Crystal, Space group, Case, Functional, Remark, Result
Al(N(CH3)2)2 adsorbed on Al/Cu-terminated θ-CuAl2(101), -, -, RPBE//rev-vdW-DF2, the same calculation in rev-vdW-DF2 missed its lab check, "ΔE_form (ref. Al(s), CH4(g), NH3(g), H2(g)) 3.92 eV"
amorphous InZnO_x (In/Zn = 1/1), -, "O atom (neighbours In at 2.07 Å (which has 5 O), In at 2.21 Å (6 O), In at 2.26 Å (6 O), In at 2.51 Å (5 O); 2.67 Å from the defect) at an O vacancy (charge 0; the missing O was bonded to 4 In; nearest metals In at 1.4 Å, In at 2.0 Å, In at 2.4 Å, In at 2.5 Å and Zn at 3.3 Å), broadening of 1 eV, energy axis shifted so the ZnO peak matches experiment", LAK with a full core hole on r2SCAN geometries, not checked against measurements; a learned potential made the glass, "O K-edge XAS peak cross-section (1st of 4 peaks) 0.78 Mb; σ_abs at O K-edge peak 2 of 4 0.74 Mb; O K-edge absorption cross section at the 3rd of 4 peaks 0.74 Mb; σ_peak (O K-edge, peak 4 of 4) 0.38 Mb"
amorphous GaZnO_x (Ga/Zn = 1/1), -, "O atom (neighbours Ga at 1.86 Å (which has 4 O), Ga at 1.98 Å (5 O), Zn at 2.01 Å (4 O), Zn at 2.18 Å (5 O); 3.94 Å from the defect) at interstitial H (charge -1; as H on metal; nearest metals Zn at 1.6 Å, Zn at 1.7 Å, Ga at 3.2 Å, Ga at 3.2 Å and Ga at 3.5 Å)", r2SCAN ΔSCF, "not checked against measurements; a learned potential made the glass; usually not the lowest form at this charge; includes a lasting rearrangement of the glass; without the cell's charged background, about 0.2 eV higher per unit of positive charge", oxygen 1s core-level binding energy minus its mean value in the film without defects -0.04 eV
S adatom on a freestanding 1T-phase PtSe2 monolayer, -, -, dielectric-dependent range-separated hybrid r2SCAN, -, stable defect charge q (E_F = midgap) 0.00 e; sole stable charge state 0.00 e
elementary step IrCl(CO)3* + Al* ⟶ Ir(CO)3* + AlCl* on Al-precovered Ir(111) at 11.6 Al per nm², -, simulation cell of 1.03 nm² in the surface plane, harmonic transition-state theory on RPBE//rev-vdW-DF2, "the surface itself rearranges; an adsorbed state may be short-lived; it may split as it lands; the layer rearranges into a higher form than its reference, and a lower one may exist; the barrier may be too high, as the path starts above the reactants' lowest state; the search may have missed a lower arrangement of the layer; the path may rise further; only an estimate, as no saddle converged; may be too fast, as any rise to the separated fragments isn't counted", "log10 of the forward rate constant in s⁻¹ at 200 °C, per site at unit coverages 1.5; log10 of the forward rate constant in s⁻¹ at 300 °C, per site at unit coverages 3.5; log10 of the forward rate constant in s⁻¹ at 400 °C, per site at unit coverages 4.8"
"Si-N bond breaking by H2O (HF-assisted, aqueous, Si3N4 cluster model Si(NH2)3-NH2)", -, "3 additional explicit H₂O, etchant at 1 mol L⁻¹, associative reaction path", r2SCAN-D4/SMD//B3LYP-D4, this method missed its lab check; another of the molecules may react from a side branch more easily; ωB97M-V's Si-N barriers are far below those from measured etch rates, Gibbs free energy barrier at 25 °C (largest rise from the reactants or any preceding minimum) 40.4 kJ mol⁻¹; log10 of the Eyring rate constant per bond (s⁻¹) at 25 °C and 1 M etchant 5.7
interstitially dissolved S in the subsurface region of TiSi(210) terminated by Si and Ti, -, "axes b < c < a, 1.0 S atoms/nm², most stable site up to 2.15 Å deep", rev-vdW-DF2, "metastable, as a structure with a displaced host atom lies over 1 eV lower", "ν_min(S) (lowest of 3 modes, fixed host) 290 cm-1; second lowest of the three S normal-mode frequencies in a rigid host 384 cm-1; S vib. freq. (fixed host, max. of 3 modes) 439 cm-1"
polar orthorhombic (Pca21) Hf0.5Zr0.5O2 with Ga on 3.12% of the cation sites and P on 3.12% of the cation sites, -, "stress-free, one quasi-random Hf15Zr15GaPO64 cell", DFT (LDA), -, "tr(ε^S)/3 (static, relative) 23.5; static dielectric constant for E ∥ a (long axis), clamped cell 20.0; b-axis static k value at fixed strain 24.9; static dielectric constant along the polar c axis at fixed strain 25.6"
solid MnCl2, R-3m, etch reaction MnCl2(s) + 2 CH3OH(g) → Mn(OCH3)2(g) + 2 HCl(g), ωB97M-V//r2SCAN+rVV10, only r2SCAN+rVV10 has a lab check's verdict, "overall reaction energy, normalised to the number of atoms removed 4.39 eV"
am-HfO2 with a surface F concentration of 6.7 at./nm², -, "C atom (bonded to 2 H, O and C) of intact adsorbed EtOH, surface coverage 0.84 nm⁻²", HSE06 ΔSCF on r2SCAN+rVV10 geometries, "not checked against measurements; one small patch, and a learned potential made the glass; the surface is metastable, as it has a lower form; a bond of the surface opens", "C 1s XPS binding-energy shift from gaseous ethanol C bonded to 2 H, O and C 0.26 eV"
β-Si3N4(0001) with NH2 at 6.0 × 10¹⁴ cm⁻² and NH at 6.0 × 10¹⁴ cm⁻², -, "reaction N-H* + Nb(OEt)5 → N-Nb(OEt)4* + EtOH (first ligand exchange), periodic cell with a 1.50 nm² cross section", HSE06-D3(BJ)//r2SCAN+rVV10, -, "lowest unoccupied eigenvalue of the final-state slab (E_vac = 0, any gas-phase product removed) -1.18 eV"
bare AlN(10-10) surface, -, "ordered monolayer of the carboxylic acid C8H8O2 (R-COOH → RCOO* + H*, R = benzyl, H* on a surface anion), molecules packed at 3.24 per nm², 1 to a cell", rev-vdW-DF2, this kind of calculation missed its lab check, "height of the monolayer's topmost atom above that of the uncoated surface, excluding hydrogen atoms 6.0 angstrom"
"H2* dissociation to 2 H* on NiAl(110) (Al/Ni termination, 14.9 H/nm² precoverage)", -, simulation cell of 0.94 nm² in the surface plane, harmonic transition-state theory on optB88-vdW//rev-vdW-DF2, the same calculation in rev-vdW-DF2 missed its lab check on clean surfaces' barriers; DFT didn't follow the whole path, "log10 of the rate constant of the forward reaction in s⁻¹ at 200 °C 5.6; log10 of the rate constant of the forward reaction in s⁻¹ at 300 °C 6.4; log10 of the rate constant of the forward reaction in s⁻¹ at 400 °C 7.0; log10 of the probability of reaction per impinging gas molecule at 300 °C, provided the layer does not block it -4.5"
amorphous InGaO_x (In/Ga = 1/5), -, "Ga atom (bonded to 5 O; 3.59 Å from the defect) at an O vacancy holding one H (charge +1; as H on metal; the missing O was bonded to 3 Ga; nearest metals Ga at 1.8 Å, Ga at 2.0 Å, Ga at 2.1 Å, Ga at 3.1 Å and Ga at 3.6 Å)", HSE06 on r2SCAN geometries, such values missed their lab check; a learned potential made the glass, nuclear quadrupole coupling constant C_Q of ⁷¹Ga 27.6 MHz
cubic InAl3As4, P-43m, "point defect Na_Al, alloy with ordered site occupancies", DFT-r2SCAN, -, "d_min(Na–As), q = -1 2.68 angstrom; off-center distance of the Na dopant, charge state -1 0.27 angstrom; d_min(Na–As), q = -2 2.66 angstrom; off-center distance of the Na dopant, charge state -2 0.03 angstrom"
(2×2) adatom and rest-atom reconstruction of bare Si(111), -, "C atom (bonded to 2 C and N) of intact adsorbed aniline, surface coverage 0.65 nm⁻²", r2SCAN+rVV10, the real surface's full reconstruction is left out, shortest C–C bond length 1.36 angstrom; longest C–C bond 1.49 angstrom; bond distance R(C–N) 1.38 angstrom; z coordinate relative to the highest non-hydrogen atom of the slab without adsorbate 1.8 angstrom
hydroxylated β-Ga2O3(010) (5.8 terminal + 5.8 bridging OH per nm²) with adsorbed MoF6, -, molecularly adsorbed at 0.73 per nm², r2SCAN+rVV10, "at best metastable, as a reacted form is lower in r2SCAN+rVV10; a bond of the surface opens", net QTAIM charge of the adsorbate -0.62 e; vacuum-level change caused by the adsorbate 0.23 eV
zinc blende boron nitride, -, point defect Au_B, DD-RSH-CAM, -, "d_min(Au–N), q = +2 1.89 angstrom; off-center distance of the Au dopant, charge state +2 0.01 angstrom; d_min(Au–N), q = +1 1.92 angstrom; off-center distance of the Au dopant, charge state +1 0.01 angstrom; d_min(Au–N), q = 0 1.92 angstrom; off-center distance of the Au dopant, charge state 0 0.09 angstrom"
cubic yttrium sesquioxide, -, "Hf_Y–Va_Y, charge -1, spin 1/2, on the Y site with 6 O at a mean 2.28 Å and the Y site with 6 O at a mean 2.28 Å, about C1 symmetry, nucleus: O with 4 Y at 2.27 to 2.37 Å, 2.76 Å from the atom with the most spin", DFT-HSE06, this charge is never the stable one, p-projected spin magnetization within the atom's PAW sphere 0.038 electrons
a Si vacancy near the interface of SiO2 on Si(001) (model 3), -, "3.4 Å into the Si from interface 1, at a site bonded to 4 Si", DFT-r2SCAN, one site in one model; shallow levels aren't counted; a nearby site is lower; a lower state of another sort isn't counted; includes a wider rearrangement of the stack, stable charge state q for E_F = E_V (Si) 0.00 e; charge state of lowest formation energy at the Si conduction band minimum -1 e
amorphous GaZnO_x (Ga/Zn = 1/2), -, "Zn atom (neighbours O at 1.90, 1.90, 1.98 and 2.28 Å; nearest metal Ga at 2.92 Å; 2.72 Å from the defect) at interstitial H (charge +1; as a hydroxyl; nearest metals Ga at 2.4 Å, Zn at 2.5 Å, Zn at 2.5 Å, Zn at 2.7 Å and Zn at 2.7 Å)", LAK on r2SCAN geometries, such values missed their lab check; a learned potential made the glass; includes a lasting rearrangement of the glass, zinc-67 quadrupolar coupling C_Q 39.9 MHz; EFG tensor asymmetry 0.49
Ru(C6H6)(chd) adsorbed on Ru(10-15) precovered with 5.9 CO per nm², -, "1.69 nm² cell, chd: 1,3-cyclohexadiene", rev-vdW-DF2, "this method missed its lab check on clean surfaces; an adsorbate's ring lies on the surface, and has nearly left its metal", adsorption energy E_ads (negative = bound) -3.94 eV
bond cleavage in W(CH3)6* forming W(CH2)(CH3)5* + H* on Si-terminated tetragonal WSi2(112) after preadsorption of 7.2 H atoms nm⁻², -, simulation cell of 1.24 nm² in the surface plane, harmonic transition-state theory on rev-vdW-DF2, "this method missed its lab check on clean surfaces' barriers; any barrier to entering the layer is left out; only an estimate, as no saddle converged; may be too fast, as any rise to the separated fragments isn't counted", "log10 of the probability of reaction per impinging gas molecule at 300 °C, provided the layer does not block it -6.1"
short-circuited Ta(110)/wurtzite ZnO(0001)/Ta(110) capacitor, -, "8 cation planes thick, bcc Ta strained to fit the film, single domain, planes counted from the interface that the polarization points away from", r2SCAN+rVV10, not checked against measurements; an electrode reconstructed; an interface reacted, out-of-plane polar displacement of cations relative to anions in cation layer 7 0.67 angstrom; out-of-plane polar displacement of cations relative to anions in cation layer 8 -1.35 angstrom
bare RuAl(110) surface, -, "ordered monolayer of the phosphonic acid C18H39O3P (R-PO(OH)2 → RPO3H* + ½ H2, R = octadecyl), molecules packed at 3.99 per nm², 1 to a cell", BEEF-vdW on rev-vdW-DF2 geometries, this kind of calculation missed its lab check; r2SCAN+rVV10's magnetism here may be an artefact; such changes were mostly too negative, WF shift vs. uncoated substrate -1.12 eV
V2AlC, P63/mmc, "In migration by the vacancy mechanism, on Al's site, paired with a vacancy of Al", optB86b-vdW on r2SCAN geometries, not checked against measurements, binding energy of the solute–vacancy pair (positive values mean binding) 0.17 eV
α-cristobalite SiO2(101) with 4.9 single silanols per nm², -, "reaction O-VO(OiPr)2* + H → O-VO(OiPr)* + iPrOH (ligand's removal by a hydrogen atom; following O-H* + VO(OiPr)3 → O-VO(OiPr)2* + iPrOH; the grafted V is bonded to one O of the surface), 1.63 nm² cell", r2SCAN+rVV10, not checked against measurements, "adsorption energy before reaction, E(adsorbed) − E(separated) -0.05 eV; energy change on going from the separated reactants to the separated products -0.89 eV; ΔE_rxn from the separated reactants to the adsorbed products, prior to desorption -2.08 eV; ΔE_des of the gaseous product 1.20 eV"
HfSiO4, I41/amd, "B on Si's site next to a vacancy of O, charge +1, atom: Hf with 7 O at 1.99 to 2.26 Å, 2.3 Å from the defect", PBEsol ΔSCF on r2SCAN geometries, "such values missed their lab check, which had only other elements; the frozen core may make Hf's shifts 10 to 20% too large", Hf 4f core-level shift (CLS) referenced to the ideal bulk crystal 0.59 eV
MgO, Fm-3m, "B on Mg's site next to a vacancy of Mg, charge -1", DFT-r2SCAN, -, q_Bader(O) averaged over 2 atoms 3.6 Å from the defect center -1.64 e; q_Bader(Mg) averaged over 2 atoms 4.1 Å from the defect center 1.67 e; Bader charge of one Mg atom 4.3 Å from the defect center 1.66 e; Bader charge of one Mg atom 4.6 Å from the defect center 1.67 e
monoclinic Al7BN8, Cm, "point defect Au_Al, chemically ordered alloy, 4b site, 4 N neighbors, mean bond length 1.90 Å", DD-RSH-CAM, a further charge may be stable, max. stable charge state q 2 e; lowest thermodynamically stable charge state -2 e
HfZrO4 (hafnium zirconate), Pc, "N_O–Ta_Hf, polar orthorhombic phase, Hf and Zr in alternate (001) planes, charge -1, spin 1/2, on the O site with 2 Hf and 2 Zr at a mean 2.19 Å, about C1 symmetry, nucleus: Zr with 7 O at 2.04 to 2.25 Å, 3.46 Å from the atom with the most spin", r2SCAN on HSE06 geometries, not checked against measurements, quadrupole interaction constant eQV_zz/h for zirconium-91 -17.8 MHz
bare Mo(110), -, "band of the rock of CH3 bonded to C (mixed with the skeletal bend at CH bonded to two C and N; skeletal bend at N bonded to two C and two Mo; the 6th highest in wavenumber of 8 such; one mode per cell) at the reacting site after the step SiH3(NiPr2) → SiH3* + NiPr2*, 1.1 nm² cell", r2SCAN+rVV10, not checked against measurements; the product may have lower forms, I_IR per cell (E ⊥ surface) 0.0 km/mol